{"formula": "silicon-I", "case": "complex formed by N at a substitutional site and a Ni interstitial (N_Si–Ni_i), charge state +1, Cs symmetry", "xc": "HSE06 at r2SCAN's lattice", "remark": "the structure may be metastable in r2SCAN; further local modes may be missing", "mean bond length d_N–Si from the defect N to its 3 nearest Si atoms (64-atom host supercell, 1×1×1 k-mesh) [Å]": 1.920}
{"formula": "HF2⁻-induced splitting of Si(OSiH3)2(OH)-OH (SiO2 model cluster) at its Si–O bond under aqueous conditions", "case": "3 added explicit waters, c(etchant) = 1 mol/L, along the associative path", "xc": "ωB97M-V/SMD//B3LYP-D4", "remark": "this method missed its lab check", "electronic part (gas phase) of the Gibbs activation barrier at 25 °C [kJ/mol]": -97.3, "continuum solvation correction ΔΔG_solv to the free-energy barrier at 25 °C [kJ/mol]": 70.9, "contribution of the zero-point energy change to the free energy of activation at 25 °C [kJ/mol]": 14.9, "thermal enthalpy contribution to ΔG‡ at 25 °C [kJ/mol]": -3.4, "entropic contribution (−TΔS‡) to the Gibbs free energy of activation at 25 °C [kJ/mol]": 64.1}
{"formula": "amorphous In-Zn oxide (In:Zn = 1:3)", "case": "Zn atom (bonded to 4 O; 3.96 Å from the defect) at interstitial H (charge -1; as a hydroxyl; nearest metals Zn at 2.2 Å, Zn at 2.3 Å, In at 2.5 Å, In at 2.6 Å and In at 2.6 Å)", "xc": "r2SCAN", "remark": "such values missed their lab check; a learned potential made the glass; it may ionize in a larger cell; metals trap two of the electrons, and in HSE06 such forms are almost never as stable as charge +1; includes a lasting rearrangement of the glass", "QCC C_Q for Zn-67 [MHz]": 18.0, "η_Q": 0.76}
{"formula": "a-InGaZnO (In:Ga:Zn = 1:1:4)", "case": "O atom (bonded to 2 Ga and 1 Zn; 2.48 Å from the defect) at interstitial H (charge -1; as H on metal; nearest metals Ga at 1.5 Å, Ga at 2.3 Å, Zn at 2.5 Å, Zn at 3.0 Å and Ga at 3.1 Å)", "xc": "HSE06 on r2SCAN geometries", "remark": "such values missed their lab check; a learned potential made the glass; usually not the lowest form at this charge", "electric quadrupole coupling constant C_Q of the O-17 nucleus [MHz]": 6.27}